{"compound": "(110) Ba4CaAg surface", "space_group": "P4/mmm, #123", "system": "film 5.8 angstroms in thickness", "method": "WC", "vacuum work function [eV]": 0.82}
{"compound": "Rh5CuAl6", "space_group": "Immm, #71", "method": "HSE06 hybrid DFT", "electronic DOS in a window of about ±0.4 eV centered on the Fermi energy [states/eV per atom]": 0.238}
{"compound": "CoCu2Al2", "space_group": "I4mm", "system": "(110) surface, 6.3 Å film", "method": "r2SCAN meta-GGA", "average distance from each atom to its closest neighbor [Å]": 2.474, "distance between the top and bottom atomic planes of the slab [Å]": 4.393, "minimum nearest-neighbour distance [Å]": 2.419}
{"compound": "Hf2V2C3", "space_group": "C2/m, #12", "system": "Hf-site Zr, site fraction 1/10", "method": "GGA-PBEsol", "substitution energy [eV]": 0.09}
{"compound": "La6NSe3S2", "space_group": "C2/m, #12", "system": "neutral La vacancy (site 2 of 2), 36-atom supercell, elemental reference states", "method": "PET-OMAD-S (machine-learned potential)", "formation enthalpy [eV]": 1.77}
{"compound": "In2Se5", "space_group": "I4/m, #87", "system": "neutral Se vacancy (3-fold site), calculated in a cell of 28 atoms", "method": "r2SCAN meta-GGA", "computed largest energy gap near the Fermi level [eV]": 1.265, "computed occupied-unoccupied gap [eV]": 1.265}
{"compound": "(001) V3Ru surface", "space_group": "Cmcm, #63", "system": "film 8.4 angstroms in thickness", "method": "GGA-PBEsol", "surface energy [J/m²]": 3.12}
{"compound": "SrCaAu2Ga2", "space_group": "P-3m1, #164", "method": "r2SCAN meta-GGA", "mean atomic volume [Å³ per atom]": 23.2}
{"compound": "Al2S2Se", "space_group": "C2/m", "system": "sheet, 1 layer", "method": "DFT-LDA", "CBM effective mass [m_e]": 0.87}
{"compound": "SrMgZnGa2", "space_group": "I-4m2", "system": "(100) surface, 8.7 Å film", "method": "r2SCAN+D3(BJ)-ATM", "electronic DOS in a window of about ±0.2 eV centered on the Fermi energy [states/eV per atom]": 0.484}
{"compound": "(10-10) Hf3Zr3GaBi2 surface", "space_group": "P-62m, #189", "system": "film 13.2 angstroms in thickness", "method": "HSE06 hybrid DFT", "electronic DOS in a window of about ±0.2 eV centered on the Fermi energy [states/eV per atom]": 0.655}
{"compound": "Bi2Te3", "space_group": "R3m", "system": "sheet, 1 layer", "method": "DFT-LDA", "conduction band minimum below the vacuum level [eV]": 4.66, "observed": "Bi2Te3 (R-3m): electron affinity = 5.2 eV"}